Simulation summary

a Ga dangling bond (backed by three N) near the interface of SiO2 on the polar faces of GaN, 0.7 Å into the GaN from interface 1, the Ga face, (0001), of GaN against SiO2, total charge 0, reaction: among the atoms of Ga-H + NH3, a step that breaks Ga-H and N-H and forms Ga-N and H-H; HISS (remark: one path at one site in one model; a more direct path may be much lower; not checked against measurements); E(TS) w.r.t. isolated passivated site (q = 0) + gas-phase NH₃ 0.19 eV